Simulation summary

amorphous HfO2 with 6.7 OH per nm², tetrakis(dimethylamido)hafnium adsorbed on a full inhibitor layer of FC6H4NH2 (bound by FC6H4NH2 + OH* → C6H5NF* + H2O; 3.3 per nm²), 1.19 nm² cell by optB88-vdW//r2SCAN+rVV10 (remark: not checked against measurements; one patch of a glass that a learned potential made) -> molecular adsorption energy (negative if bound) -1.13 eV